DFT results

surface-hydroxylated m-ZrO₂(1̄11) (4.5 OH_br/nm²), surface Zr atom (bonded to 7 O; 2.0 Å below the surface's top heavy atom; one of 6 alike) by r²SCAN+rVV10 → minimum Zr–O bond length 2.05 Å, longest Zr–O bond 2.25 Å